Computed values

| Crystal | Space group | Method | Remark | Excess enthalpy over a mechanical mixture of I4/m K4InBr5 and I4/m K4InCl5 [meV atom⁻¹] |
|---|---|---|---|---|
| tetragonal K4InBr4Cl | I4/m, #87 | vdW-DF2 | doubtful: it includes the strain energy of another functional's geometry | 4.008 |